Simulation summary

BaWN₃ in P2₁/c, #14 was studied in r2SCAN meta-GGA, where its magnetic moment equals 0.00 μB/atom.
TiNi₆Zn₅(100) surface in Cmmm, #65 (ISPIN = 1) was studied in r2SCAN meta-GGA, where its workfunction equals 4.19 eV.
Tb₂Pt₉Ge₃(201̄) surface in C2/c, #15 was studied in r2SCAN meta-GGA, where its specific surface energy equals 1.46 J/m².
Within r2SCAN+rVV10, K₂AuSb(100) surface in Cmcm, #63 is found to have a specific surface energy of 0.30 J/m².